First-principles data

Nb5GaSb2 in I4/mcm, (101) surface | r2SCAN meta-GGA | work function: 4.07 eV
weberite-type TaDy₃O₇ in C222₁, no. 20 | HSE06 hybrid DFT (remark: 4f levels left out) | theoretical least direct gap: 5.36 eV | theoretical band gap with spin-orbit coupling: 5.02 eV